Relaxed structures from a DFT study of CHOH adsorbed on Rh(211) precovered with 1.7 (MeCp) per nm²

They can include metastable forms and reference structures, such as a clean host or a free molecule. Learned potentials proposed many of the starting structures, and made any amorphous part.

A slab (C18H21Rh120), relaxed in rev-vdW-DF2 with the first 60 atoms held:
159
Lattice="13.4753 0 0 -2.6951 13.2031 0 0 0 27.5" pbc="T T F"
Rh 6.738 0 6
Rh -0.27 1.32 6
Rh 6.199 2.641 6
Rh -0.808 3.961 6
Rh 5.66 5.281 6
Rh -1.347 6.601 6
Rh 5.121 7.922 6
Rh -1.887 9.242 6
Rh 4.582 10.562 6
Rh -2.426 11.883 6
Rh 2.156 0.44 6.778
Rh 8.624 1.76 6.778
Rh 1.617 3.081 6.778
Rh 8.085 4.401 6.778
Rh 1.078 5.721 6.778
Rh 7.546 7.042 6.778
Rh 0.539 8.362 6.778
Rh 7.007 9.682 6.778
Rh 0 11.002 6.778
Rh 6.468 12.323 6.778
Rh 11.05 0.88 7.556
Rh 4.043 2.2 7.556
Rh 10.511 3.521 7.556
Rh 3.504 4.841 7.556
Rh 9.972 6.161 7.556
Rh 2.965 7.482 7.556
Rh 9.433 8.802 7.556
Rh 2.426 10.122 7.556
Rh 8.894 11.443 7.556
Rh 1.887 12.763 7.556
Rh 0 0 8.334
Rh 6.468 1.32 8.334
Rh -0.539 2.641 8.334
Rh 5.929 3.961 8.334
Rh -1.078 5.281 8.334
Rh 5.39 6.601 8.334
Rh -1.617 7.922 8.334
Rh 4.851 9.242 8.334
Rh -2.156 10.562 8.334
Rh 4.312 11.883 8.334
Rh 8.894 0.44 9.112
Rh 1.887 1.76 9.112
Rh 8.355 3.081 9.112
Rh 1.347 4.401 9.112
Rh 7.816 5.721 9.112
Rh 0.808 7.042 9.112
Rh 7.277 8.362 9.112
Rh 0.27 9.682 9.112
Rh 6.738 11.002 9.112
Rh -0.269 12.323 9.112
Rh 4.312 0.88 9.89
Rh 10.78 2.2 9.89
Rh 3.773 3.521 9.89
Rh 10.241 4.841 9.89
Rh 3.234 6.161 9.89
Rh 9.702 7.482 9.89
Rh 2.695 8.802 9.89
Rh 9.163 10.122 9.89
Rh 2.156 11.443 9.89
Rh 8.624 12.763 9.89
Rh 13.185 1.317 10.662
Rh 6.187 2.636 10.652
Rh 12.654 3.963 10.659
Rh 5.645 5.276 10.659
Rh 12.11 6.597 10.662
Rh 5.105 7.923 10.66
Rh 11.571 9.237 10.662
Rh 4.567 10.562 10.661
Rh 11.031 11.88 10.661
Rh 4.03 13.2 10.663
Rh 2.135 0.435 11.384
Rh 8.597 1.764 11.438
Rh 1.589 3.086 11.396
Rh 8.068 4.369 11.43
Rh 1.055 5.732 11.42
Rh 7.53 7.037 11.387
Rh 0.515 8.343 11.422
Rh 6.989 9.693 11.406
Rh -0.018 10.987 11.393
Rh 6.446 12.317 11.426
Rh 11.046 0.878 12.213
Rh 4.037 2.209 12.174
Rh 10.511 3.518 12.184
Rh 3.5 4.86 12.196
Rh 9.975 6.144 12.195
Rh 2.962 7.481 12.189
Rh 9.438 8.82 12.195
Rh 2.431 10.103 12.196
Rh 8.891 11.445 12.189
Rh 1.888 12.754 12.178
Rh 0 0.001 13.039
Rh 6.45 1.327 13.033
Rh 12.935 2.637 13.027
Rh 5.916 3.962 13.011
Rh -1.074 5.277 13.034
Rh 5.378 6.605 13.021
Rh 11.856 7.923 13.034
Rh 4.851 9.236 13.028
Rh -2.159 10.576 13.034
Rh 4.304 11.871 13.039
Rh 8.859 0.438 13.672
Rh 1.868 1.745 13.691
Rh 1.332 4.367 13.682
Rh 7.777 5.744 13.664
Rh 7.251 8.333 13.662
Rh 0.243 9.71 13.682
Rh -0.291 12.331 13.691
Rh 0.757 7.038 13.849
Rh 6.676 10.961 13.827
Rh 8.282 3.088 13.942
Rh 4.251 0.868 14.412
Rh 10.77 2.21 14.432
Rh 3.716 3.47 14.411
Rh 9.646 7.473 14.398
Rh 2.089 11.466 14.411
Rh 10.184 4.875 14.471
Rh 3.174 6.123 14.469
Rh 2.632 8.817 14.47
Rh 9.097 10.074 14.48
Rh 8.547 12.729 14.463
C 0.884 7.08 16.027
C 6.839 10.914 15.985
C 8.494 2.42 16.064
H 5.869 3.466 16.145
C 8.012 3.772 16.073
H 6.361 5.175 16.079
H 7.845 1.558 16.237
H -0.893 5.86 16.246
C 7.381 12.263 16.242
C 9.946 2.417 16.343
C 9.18 4.65 16.337
C 1.968 6.086 16.266
H -1.205 7.604 16.292
H 6.885 8.07 16.31
C 1.529 8.399 16.275
C 7.939 9.966 16.312
H 5.809 10.671 16.274
C 10.342 3.815 16.496
C 6.63 4.186 16.488
H 6.729 13.088 16.52
H 1.74 5.062 16.57
C -0.492 6.822 16.598
C 3.196 6.771 16.558
C 2.923 8.208 16.56
H 0.944 9.265 16.59
C 9.124 10.738 16.577
C 8.779 12.159 16.557
H 9.054 5.622 16.819
H 8.555 7.986 16.939
C 7.648 8.612 16.896
H 10.414 1.64 16.954
H 11.266 4.117 16.986
H 4.069 6.328 17.04
H 3.579 8.94 17.035
H 9.391 12.926 17.034
H 10.024 10.351 17.059
H 6.584 4.245 17.593
H -0.445 6.804 17.705
H 7.264 8.726 17.928

A slab (C18H21Rh120), relaxed in rev-vdW-DF2 with the first 60 atoms held:
159
Lattice="13.4753 0 0 -2.6951 13.2031 0 0 0 27.5" pbc="T T F"
Rh 6.738 0 6
Rh -0.27 1.32 6
Rh 6.199 2.641 6
Rh -0.808 3.961 6
Rh 5.66 5.281 6
Rh -1.347 6.601 6
Rh 5.121 7.922 6
Rh -1.887 9.242 6
Rh 4.582 10.562 6
Rh -2.426 11.883 6
Rh 2.156 0.44 6.778
Rh 8.624 1.76 6.778
Rh 1.617 3.081 6.778
Rh 8.085 4.401 6.778
Rh 1.078 5.721 6.778
Rh 7.546 7.042 6.778
Rh 0.539 8.362 6.778
Rh 7.007 9.682 6.778
Rh 0 11.002 6.778
Rh 6.468 12.323 6.778
Rh 11.05 0.88 7.556
Rh 4.043 2.2 7.556
Rh 10.511 3.521 7.556
Rh 3.504 4.841 7.556
Rh 9.972 6.161 7.556
Rh 2.965 7.482 7.556
Rh 9.433 8.802 7.556
Rh 2.426 10.122 7.556
Rh 8.894 11.443 7.556
Rh 1.887 12.763 7.556
Rh 0 0 8.334
Rh 6.468 1.32 8.334
Rh -0.539 2.641 8.334
Rh 5.929 3.961 8.334
Rh -1.078 5.281 8.334
Rh 5.39 6.601 8.334
Rh -1.617 7.922 8.334
Rh 4.851 9.242 8.334
Rh -2.156 10.562 8.334
Rh 4.312 11.883 8.334
Rh 8.894 0.44 9.112
Rh 1.887 1.76 9.112
Rh 8.355 3.081 9.112
Rh 1.347 4.401 9.112
Rh 7.816 5.721 9.112
Rh 0.808 7.042 9.112
Rh 7.277 8.362 9.112
Rh 0.27 9.682 9.112
Rh 6.738 11.002 9.112
Rh -0.269 12.323 9.112
Rh 4.312 0.88 9.89
Rh 10.78 2.2 9.89
Rh 3.773 3.521 9.89
Rh 10.241 4.841 9.89
Rh 3.234 6.161 9.89
Rh 9.702 7.482 9.89
Rh 2.695 8.802 9.89
Rh 9.163 10.122 9.89
Rh 2.156 11.443 9.89
Rh 8.624 12.763 9.89
Rh 13.189 1.316 10.653
Rh 6.178 2.641 10.663
Rh 12.65 3.964 10.662
Rh 5.643 5.28 10.661
Rh 12.117 6.601 10.663
Rh 5.11 7.915 10.661
Rh 11.575 9.237 10.667
Rh 4.562 10.557 10.661
Rh 11.037 11.878 10.654
Rh 4.023 13.199 10.659
Rh 2.133 0.419 11.416
Rh 8.601 1.767 11.388
Rh 1.588 3.076 11.399
Rh 8.055 4.408 11.42
Rh 1.061 5.74 11.422
Rh 7.531 7.025 11.417
Rh 0.528 8.351 11.427
Rh 6.984 9.666 11.397
Rh -0.023 10.999 11.426
Rh 6.447 12.316 11.383
Rh 11.043 0.891 12.175
Rh 4.046 2.19 12.192
Rh 10.507 3.547 12.199
Rh 3.502 4.856 12.192
Rh 9.969 6.161 12.191
Rh 2.967 7.485 12.186
Rh 9.441 8.782 12.2
Rh 2.425 10.128 12.21
Rh 8.894 11.432 12.175
Rh 1.884 12.758 12.188
Rh 6.47 1.31 13.029
Rh 12.916 2.642 13.029
Rh 5.922 3.965 13.041
Rh 12.391 5.286 13.024
Rh 5.39 6.612 13.039
Rh 11.856 7.912 13.027
Rh 4.848 9.252 13.029
Rh 11.31 10.563 13.033
Rh 4.312 11.887 13.037
Rh 10.767 13.2 13.028
Rh 8.877 0.426 13.686
Rh 1.847 1.774 13.674
Rh 8.337 3.044 13.673
Rh 1.321 4.364 13.668
Rh 7.251 8.391 13.682
Rh 0.243 9.674 13.671
Rh 6.717 11.012 13.692
Rh 7.763 5.71 13.832
Rh -0.342 12.327 13.841
Rh 0.756 7.018 13.902
Rh 10.731 2.154 14.409
Rh 3.716 3.505 14.396
Rh 2.694 8.783 14.437
Rh 9.098 10.145 14.41
Rh 8.562 12.753 14.411
Rh 4.24 0.894 14.46
Rh 10.17 4.801 14.49
Rh 3.192 6.112 14.476
Rh 9.638 7.489 14.472
Rh 2.076 11.436 14.465
C 7.915 5.747 15.992
C 0.738 6.251 15.987
C 0.695 7.682 16.035
C -0.237 12.411 16.015
H -0.129 5.598 16.097
H -0.218 8.261 16.188
C 0.837 11.411 16.248
C 3.119 0.521 16.262
H 7.853 2.896 16.271
C 8.975 4.752 16.311
H 6.877 5.536 16.278
C 2.114 5.83 16.318
C 8.508 7.075 16.27
C 2.049 8.185 16.349
H -2.014 11.188 16.275
H -2.328 12.934 16.277
C 2.912 7.007 16.538
C 4.509 0.315 16.557
H 2.541 1.394 16.571
C 10.191 5.473 16.582
C 9.902 6.906 16.57
H 7.906 7.939 16.556
H 0.585 10.396 16.556
C 2.072 12.078 16.553
C -1.61 12.162 16.596
H 2.336 4.851 16.749
H 9.5 2.74 16.939
C 8.624 3.405 16.878
H 4.864 7.844 16.93
H 5.175 1.04 17.027
H 2.197 9.069 16.98
H 2.943 11.628 17.032
H 11.06 5.046 17.088
H 10.538 7.649 17.054
H 4.731 6.097 17.254
C 4.197 7.056 17.311
H -1.559 12.171 17.702
H 8.214 3.529 17.899
H 3.994 7.27 18.376

A slab (C18H21Rh120), relaxed in rev-vdW-DF2 with the first 60 atoms held:
159
Lattice="13.4753 0 0 -2.6951 13.2031 0 0 0 27.5" pbc="T T F"
Rh 6.738 0 6
Rh -0.27 1.32 6
Rh 6.199 2.641 6
Rh -0.808 3.961 6
Rh 5.66 5.281 6
Rh -1.347 6.601 6
Rh 5.121 7.922 6
Rh -1.887 9.242 6
Rh 4.582 10.562 6
Rh -2.426 11.883 6
Rh 2.156 0.44 6.778
Rh 8.624 1.76 6.778
Rh 1.617 3.081 6.778
Rh 8.085 4.401 6.778
Rh 1.078 5.721 6.778
Rh 7.546 7.042 6.778
Rh 0.539 8.362 6.778
Rh 7.007 9.682 6.778
Rh 0 11.002 6.778
Rh 6.468 12.323 6.778
Rh 11.05 0.88 7.556
Rh 4.043 2.2 7.556
Rh 10.511 3.521 7.556
Rh 3.504 4.841 7.556
Rh 9.972 6.161 7.556
Rh 2.965 7.482 7.556
Rh 9.433 8.802 7.556
Rh 2.426 10.122 7.556
Rh 8.894 11.443 7.556
Rh 1.887 12.763 7.556
Rh 0 0 8.334
Rh 6.468 1.32 8.334
Rh -0.539 2.641 8.334
Rh 5.929 3.961 8.334
Rh -1.078 5.281 8.334
Rh 5.39 6.601 8.334
Rh -1.617 7.922 8.334
Rh 4.851 9.242 8.334
Rh -2.156 10.562 8.334
Rh 4.312 11.883 8.334
Rh 8.894 0.44 9.112
Rh 1.887 1.76 9.112
Rh 8.355 3.081 9.112
Rh 1.347 4.401 9.112
Rh 7.816 5.721 9.112
Rh 0.808 7.042 9.112
Rh 7.277 8.362 9.112
Rh 0.27 9.682 9.112
Rh 6.738 11.002 9.112
Rh -0.269 12.323 9.112
Rh 4.312 0.88 9.89
Rh 10.78 2.2 9.89
Rh 3.773 3.521 9.89
Rh 10.241 4.841 9.89
Rh 3.234 6.161 9.89
Rh 9.702 7.482 9.89
Rh 2.695 8.802 9.89
Rh 9.163 10.122 9.89
Rh 2.156 11.443 9.89
Rh 8.624 12.763 9.89
Rh 13.186 1.316 10.66
Rh 6.186 2.636 10.653
Rh 12.653 3.962 10.657
Rh 5.644 5.277 10.661
Rh 12.109 6.597 10.661
Rh 5.106 7.922 10.66
Rh 11.571 9.236 10.659
Rh 4.567 10.561 10.662
Rh 11.032 11.881 10.658
Rh 4.03 13.201 10.662
Rh 2.137 0.435 11.383
Rh 8.596 1.763 11.438
Rh 1.589 3.086 11.396
Rh 8.067 4.37 11.433
Rh 1.055 5.731 11.418
Rh 7.528 7.038 11.392
Rh 0.515 8.343 11.419
Rh 6.988 9.695 11.411
Rh -0.015 10.987 11.392
Rh 6.447 12.315 11.429
Rh 11.046 0.879 12.211
Rh 4.037 2.209 12.175
Rh 10.509 3.516 12.182
Rh 3.501 4.861 12.199
Rh 9.973 6.142 12.194
Rh 2.964 7.482 12.193
Rh 9.436 8.814 12.191
Rh 2.434 10.101 12.201
Rh 8.892 11.447 12.187
Rh 1.891 12.753 12.18
Rh 0.003 0.002 13.036
Rh 6.45 1.326 13.032
Rh 12.935 2.635 13.026
Rh 5.915 3.962 13.011
Rh 12.397 5.273 13.029
Rh 5.377 6.609 13.027
Rh 11.852 7.923 13.03
Rh 4.851 9.237 13.032
Rh -2.152 10.578 13.025
Rh 4.308 11.87 13.036
Rh 8.861 0.435 13.675
Rh 1.868 1.744 13.691
Rh 1.33 4.363 13.68
Rh 7.775 5.746 13.669
Rh 7.254 8.337 13.674
Rh 0.24 9.711 13.68
Rh -0.29 12.331 13.69
Rh 0.748 7.028 13.826
Rh 8.279 3.085 13.941
Rh 6.684 10.966 13.852
Rh 4.251 0.867 14.413
Rh 10.769 2.212 14.432
Rh 3.716 3.47 14.413
Rh 9.643 7.472 14.396
Rh 2.089 11.464 14.413
Rh 10.179 4.872 14.469
Rh 3.161 6.122 14.476
Rh 2.608 8.808 14.485
Rh 9.124 10.082 14.454
Rh 8.556 12.738 14.46
C 0.803 7.025 15.99
C 6.869 10.916 16.029
C 8.498 2.413 16.062
H 5.862 3.433 16.139
C 8.001 3.76 16.069
H 6.337 5.148 16.098
H 7.86 1.543 16.235
H -0.951 5.771 16.18
C 1.904 6.054 16.245
H -1.297 7.509 16.248
C 1.414 8.356 16.249
C 9.949 2.426 16.344
C 9.16 4.65 16.333
H 5.214 9.567 16.274
C 8.008 9.99 16.277
H 4.739 11.275 16.288
C 7.435 12.268 16.254
C 10.329 3.829 16.498
C 6.616 4.156 16.491
H 1.693 5.024 16.539
C -0.571 6.736 16.549
H 0.802 9.213 16.542
C 9.194 10.75 16.55
C 8.839 12.168 16.545
C 3.107 6.765 16.575
C 2.797 8.195 16.584
H 7.839 8.96 16.6
C 5.52 10.568 16.608
H 6.786 13.087 16.561
H 9.023 5.628 16.803
H 10.425 1.655 16.957
H 11.247 4.139 16.993
H 10.11 10.365 17
H 9.455 12.938 17.013
H 3.977 6.34 17.077
H 3.401 8.933 17.11
H 6.57 4.197 17.596
H -0.53 6.704 17.655
H 5.571 10.574 17.715

A slab (C18H21Rh120), relaxed in rev-vdW-DF2 with the first 60 atoms held:
159
Lattice="13.4753 0 0 -2.6951 13.2031 0 0 0 27.5" pbc="T T F"
Rh 6.738 0 6
Rh -0.27 1.32 6
Rh 6.199 2.641 6
Rh -0.808 3.961 6
Rh 5.66 5.281 6
Rh -1.347 6.601 6
Rh 5.121 7.922 6
Rh -1.887 9.242 6
Rh 4.582 10.562 6
Rh -2.426 11.883 6
Rh 2.156 0.44 6.778
Rh 8.624 1.76 6.778
Rh 1.617 3.081 6.778
Rh 8.085 4.401 6.778
Rh 1.078 5.721 6.778
Rh 7.546 7.042 6.778
Rh 0.539 8.362 6.778
Rh 7.007 9.682 6.778
Rh 0 11.002 6.778
Rh 6.468 12.323 6.778
Rh 11.05 0.88 7.556
Rh 4.043 2.2 7.556
Rh 10.511 3.521 7.556
Rh 3.504 4.841 7.556
Rh 9.972 6.161 7.556
Rh 2.965 7.482 7.556
Rh 9.433 8.802 7.556
Rh 2.426 10.122 7.556
Rh 8.894 11.443 7.556
Rh 1.887 12.763 7.556
Rh 0 0 8.334
Rh 6.468 1.32 8.334
Rh -0.539 2.641 8.334
Rh 5.929 3.961 8.334
Rh -1.078 5.281 8.334
Rh 5.39 6.601 8.334
Rh -1.617 7.922 8.334
Rh 4.851 9.242 8.334
Rh -2.156 10.562 8.334
Rh 4.312 11.883 8.334
Rh 8.894 0.44 9.112
Rh 1.887 1.76 9.112
Rh 8.355 3.081 9.112
Rh 1.347 4.401 9.112
Rh 7.816 5.721 9.112
Rh 0.808 7.042 9.112
Rh 7.277 8.362 9.112
Rh 0.27 9.682 9.112
Rh 6.738 11.002 9.112
Rh -0.269 12.323 9.112
Rh 4.312 0.88 9.89
Rh 10.78 2.2 9.89
Rh 3.773 3.521 9.89
Rh 10.241 4.841 9.89
Rh 3.234 6.161 9.89
Rh 9.702 7.482 9.89
Rh 2.695 8.802 9.89
Rh 9.163 10.122 9.89
Rh 2.156 11.443 9.89
Rh 8.624 12.763 9.89
Rh 13.188 1.32 10.666
Rh 6.182 2.637 10.658
Rh 12.65 3.957 10.663
Rh 5.646 5.283 10.662
Rh 12.111 6.596 10.662
Rh 5.108 7.919 10.659
Rh 11.575 9.239 10.655
Rh 4.568 10.557 10.66
Rh 11.028 11.881 10.663
Rh 4.029 13.198 10.653
Rh 2.132 0.448 11.392
Rh 8.603 1.74 11.414
Rh 1.595 3.092 11.417
Rh 8.069 4.396 11.393
Rh 1.055 5.701 11.422
Rh 7.531 7.059 11.419
Rh 0.518 8.345 11.395
Rh 6.985 9.667 11.435
Rh -0.027 10.998 11.391
Rh 6.444 12.319 11.425
Rh 11.051 0.876 12.194
Rh 4.038 2.223 12.196
Rh 10.519 3.508 12.197
Rh 3.502 4.844 12.191
Rh 9.974 6.175 12.193
Rh 2.969 7.464 12.194
Rh 9.431 8.805 12.183
Rh 2.424 10.112 12.176
Rh 8.89 11.448 12.212
Rh 1.881 12.772 12.175
Rh 13.47 0 13.039
Rh 6.452 1.323 13.026
Rh -0.533 2.64 13.036
Rh 5.921 3.964 13.022
Rh -1.078 5.282 13.037
Rh 5.393 6.598 13.017
Rh 11.853 7.938 13.033
Rh 4.837 9.229 13.033
Rh -2.156 10.566 13.032
Rh 4.296 11.884 13.027
Rh 1.873 1.729 13.682
Rh 8.316 3.095 13.672
Rh 7.794 5.685 13.666
Rh 0.781 7.07 13.683
Rh 0.247 9.691 13.694
Rh 6.706 10.989 13.669
Rh -0.288 12.312 13.693
Rh 8.815 0.436 13.82
Rh 1.302 4.397 13.853
Rh 7.224 8.333 13.903
Rh 4.258 0.836 14.41
Rh 10.186 4.822 14.399
Rh 2.627 8.826 14.41
Rh 9.16 10.103 14.437
Rh 2.095 11.43 14.41
Rh 10.688 2.207 14.479
Rh 3.723 3.486 14.468
Rh 3.176 6.183 14.467
Rh 9.666 7.431 14.469
Rh 8.531 12.753 14.474
C 8.852 0.481 15.982
C 1.455 4.448 16.033
C 7.23 7.549 15.99
C 7.165 8.978 16.038
H 6.374 6.883 16.098
H 6.75 0.968 16.226
C 9.487 1.802 16.243
H 6.243 9.54 16.198
H 4.4 12.43 16.235
C 7.242 12.699 16.229
H -0.27 3.18 16.264
C 2.551 3.468 16.276
H -0.653 4.912 16.28
C 2.082 5.776 16.276
C 8.613 7.148 16.319
C 8.513 9.502 16.349
H 8.89 2.668 16.535
C 9.394 8.338 16.535
H 7 11.678 16.524
C 7.479 0.21 16.554
C 11.152 0.18 16.57
C 10.867 1.616 16.582
H 2.335 2.445 16.592
C 0.087 4.162 16.603
C 3.771 4.171 16.556
C 3.478 5.604 16.558
H 1.485 6.636 16.589
H 8.85 6.174 16.753
H 11.322 9.23 16.921
H 4.658 3.741 17.024
H 4.12 6.345 17.038
H 8.648 10.388 16.98
H 11.487 2.341 17.107
H 9.321 12.944 17.072
H 11.262 7.472 17.183
C 10.691 8.406 17.286
H 7.522 0.224 17.661
H 0.131 4.165 17.71
H 10.499 8.575 18.361

A slab (C19H23ORh120), relaxed in rev-vdW-DF2 with the first 60 atoms held:
163
Lattice="13.4753 0 0 -2.6951 13.2031 0 0 0 25" pbc="T T F"
Rh 6.738 0 6
Rh -0.27 1.32 6
Rh 6.199 2.641 6
Rh -0.808 3.961 6
Rh 5.66 5.281 6
Rh -1.347 6.601 6
Rh 5.121 7.922 6
Rh -1.887 9.242 6
Rh 4.582 10.562 6
Rh -2.426 11.883 6
Rh 2.156 0.44 6.778
Rh 8.624 1.76 6.778
Rh 1.617 3.081 6.778
Rh 8.085 4.401 6.778
Rh 1.078 5.721 6.778
Rh 7.546 7.042 6.778
Rh 0.539 8.362 6.778
Rh 7.007 9.682 6.778
Rh 0 11.002 6.778
Rh 6.468 12.323 6.778
Rh 11.05 0.88 7.556
Rh 4.043 2.2 7.556
Rh 10.511 3.521 7.556
Rh 3.504 4.841 7.556
Rh 9.972 6.161 7.556
Rh 2.965 7.482 7.556
Rh 9.433 8.802 7.556
Rh 2.426 10.122 7.556
Rh 8.894 11.443 7.556
Rh 1.887 12.763 7.556
Rh 0 0 8.334
Rh 6.468 1.32 8.334
Rh -0.539 2.641 8.334
Rh 5.929 3.961 8.334
Rh -1.078 5.281 8.334
Rh 5.39 6.601 8.334
Rh -1.617 7.922 8.334
Rh 4.851 9.242 8.334
Rh -2.156 10.562 8.334
Rh 4.312 11.883 8.334
Rh 8.894 0.44 9.112
Rh 1.887 1.76 9.112
Rh 8.355 3.081 9.112
Rh 1.347 4.401 9.112
Rh 7.816 5.721 9.112
Rh 0.808 7.042 9.112
Rh 7.277 8.362 9.112
Rh 0.27 9.682 9.112
Rh 6.738 11.002 9.112
Rh -0.269 12.323 9.112
Rh 4.312 0.88 9.89
Rh 10.78 2.2 9.89
Rh 3.773 3.521 9.89
Rh 10.241 4.841 9.89
Rh 3.234 6.161 9.89
Rh 9.702 7.482 9.89
Rh 2.695 8.802 9.89
Rh 9.163 10.122 9.89
Rh 2.156 11.443 9.89
Rh 8.624 12.763 9.89
Rh 13.194 1.314 10.65
Rh 6.181 2.637 10.659
Rh 12.65 3.956 10.652
Rh 5.641 5.283 10.662
Rh 12.109 6.607 10.659
Rh 5.106 7.921 10.661
Rh 11.576 9.242 10.662
Rh 4.573 10.556 10.66
Rh 11.035 11.878 10.668
Rh 4.023 13.198 10.661
Rh 2.132 0.435 11.426
Rh 8.605 1.752 11.387
Rh 1.594 3.061 11.416
Rh 8.064 4.411 11.394
Rh 1.046 5.717 11.4
Rh 7.519 7.046 11.424
Rh 0.522 8.38 11.422
Rh 6.992 9.666 11.418
Rh -0.012 10.99 11.426
Rh 6.446 12.31 11.4
Rh 11.057 0.871 12.169
Rh 4.041 2.195 12.186
Rh 10.507 3.528 12.176
Rh 3.513 4.83 12.191
Rh 9.973 6.187 12.204
Rh 2.964 7.495 12.193
Rh 9.429 8.799 12.194
Rh 2.43 10.127 12.187
Rh 8.898 11.426 12.201
Rh 1.884 12.768 12.21
Rh 13.464 0.001 13.039
Rh 6.469 1.323 13.044
Rh 12.921 2.632 13.016
Rh 5.931 3.951 13.033
Rh 12.373 5.288 13.017
Rh 5.378 6.608 13.04
Rh 11.85 7.926 13.022
Rh 4.85 9.254 13.038
Rh 11.316 10.551 13.024
Rh 4.306 11.89 13.027
Rh 8.872 0.451 13.701
Rh 8.319 3.064 13.683
Rh 1.313 4.419 13.674
Rh 7.795 5.687 13.683
Rh 0.781 7.005 13.67
Rh 6.711 11.036 13.683
Rh -0.298 12.311 13.668
Rh 1.813 1.77 13.828
Rh 7.22 8.354 13.834
Rh 0.215 9.656 13.901
Rh 3.176 6.143 14.397
Rh 2.15 11.423 14.438
Rh 8.562 12.793 14.412
Rh 4.23 0.872 14.463
Rh 10.732 2.21 14.481
Rh 3.699 3.527 14.461
Rh 10.204 4.772 14.476
Rh 9.629 7.45 14.489
Rh 2.652 8.751 14.477
Rh 9.1 10.132 14.466
H -0.551 4.069 15.484
C 11.108 3.623 15.9
C 1.938 1.875 15.987
C 7.378 8.421 15.994
C 0.197 8.878 15.985
C 0.144 10.308 16.031
H -0.665 8.218 16.093
C 2.967 0.847 16.246
H -0.774 10.879 16.184
H 0.895 1.707 16.278
C 2.598 3.169 16.282
O 12.38 3.903 16.302
H 7.32 5.562 16.252
C 8.43 7.42 16.315
H 6.339 8.219 16.283
C 1.575 8.466 16.318
C 7.981 9.745 16.27
C 1.494 10.822 16.346
C 2.365 9.65 16.538
H 0.004 13.033 16.527
C 4.212 1.492 16.552
C 3.988 2.943 16.581
H 2.039 4.05 16.601
C 9.652 8.129 16.585
C 9.374 9.565 16.57
H 7.387 10.614 16.559
H 10.49 3.462 16.806
H 1.801 7.49 16.753
C 8.06 6.082 16.887
H 4.312 10.499 16.923
H 5.07 1.026 17.043
H 5.955 3.725 16.956
H 8.936 5.427 17
H 10.02 10.305 17.046
H 1.631 11.705 16.981
H 4.652 4.931 17.106
H 10.518 7.693 17.087
C 4.918 3.88 17.291
H 4.189 8.753 17.256
C 3.65 9.71 17.309
H 7.598 6.221 17.884
H 4.887 3.699 18.381
H 3.446 9.928 18.374
